Simulation summary

| Formula | Space group | Case | Method | Result |
|---|---|---|---|---|
| AlIn4As5 | Cm | -3% uniaxial strain along [010] | PET-OMAD-S (machine-learned potential) | E_strain 5.546 meV per atom; σ (uniaxial, tension positive) -2.226 GPa |
| AlNiCo | P3m1 | -2.25% biaxial strain in the (10-10) plane | DFT (PBEsol) | volume per atom 11.1 A^3/atom |
| NbCrSe4 | - | free-standing 2D crystal | optB86b-vdW | work function Φ 5.33 eV |
| Ge2PBr | - | sheet, +1% biaxial strain in its plane | DFT (PBEsol) | electron affinity (EA) 4.39 eV |
| Ag2ClBr | Imma | +3.6% biaxial strain in the (001) plane | HSE06@PBE | calculated minimum vertical band gap 1.893 eV |
| Y2Sc5N7 | Immm | - | DFT (PBEsol) | lattice constant a 3.238 angstrom; cell length b 4.606 angstrom; cell length c 22.73 angstrom; D_calc 4.904 g/cm3; ⟨dNN⟩ 2.254 angstrom; shortest bond length from Sc to its first coordination sphere 2.218 angstrom |
| SnSi11 | Cm | - | DFT (PBEsol) | calculated minimum vertical band gap 0.282 eV |
| SnZrPb2O6 | I4mm | - | DFT (PBEsol) | mh* (harmonic average over directions) 0.656 mₑ |